| Crystal | Case | Functional | Cd(central)–Se(leaving) bond length [Å] |
|---|---|---|---|
| second reaction intermediate in the oxidation of the Cd–Se bond of a Cd(OH)(H2O)2-SeH cluster (model of CdSe) by Br2 in water | 3 further explicit waters, etchant at 1 mol/L, multistep oxidation; at this point: with the bond whole and no new group other than water on the metal after the oxidant has split | B3LYP-D4/C-PCM | 2.948 |